First-principles data

CuIn$_{5}$S$_{8}$ (space group P-42m) was studied in r²SCAN shifted to the HSE06 gap, where its calculated absorption edge offset above E$_{g}$ equals 0.05 eV, its lowest photon energy with direct absorption coefficient α$_{dir}$ ≥ 10 μm⁻¹ equals 2.82 eV, its direct optical absorption coefficient α at λ = 589 nm equals 4.1 per μm and its ideal PCE at 0.5 μm absorber thickness (direct transitions only) equals 29.2 %.
Within DFT (r2SCAN), AgPu(SO$_{4}$)$_{2}$ (space group C2/m) is found to have a m*$_{DOS}$ (electrons) of 14 mₑ, a N$_{C}$ (300 K) of 1.3e+21 cm⁻³, a spacing of the two lowest conduction bands in the spin channel of the CBM of 0.01 eV, a ΔE from CBM to opposite-spin CBM of 1.56 eV, a valence band DOS mass of 32 mₑ and a VB effective density of states at 300 K of 4.6e+21 cm⁻³.
Within DFT (r2SCAN), ScMgCo$_{4}$B$_{4}$ (space group P4/mmm) is found to have a magnitude of e²qQ/h at the Mg site of 9.23 MHz, a maximum magnesium nuclear quadrupole resonance (NQR) frequency of 2.77 MHz, an EFG V$_{zz}$ (Co) of 3.10 ×10²¹ V/m², a Co quadrupolar asymmetry parameter η$_{Q}$ of 0.08, a magnitude of e²qQ/h at the Co site of 31.4 MHz and a maximum cobalt nuclear quadrupole resonance (NQR) frequency of 6.73 MHz.
Within r²SCAN+U, NaPuWO$_{4}$(SeO$_{4}$) (space group I-4) is found to have an average QTAIM atomic volume of Na of 8.6 Å^3, an average QTAIM atomic volume of Pu of 17.7 Å^3, an average QTAIM atomic volume of W of 10.1 Å^3, an average QTAIM atomic volume of Se of 7.4 Å^3 and an average QTAIM atomic volume of O of 14.4 Å^3.